First-principles data

Crystal & Case & Functional & VBM depth below vacuum [eV] \\
\hline
elpasolite-type Cs$_{2}$AgInF$_{6}$ & (110) surface, film thickness 12.7 Å & PBE+D3 & 5.79 \\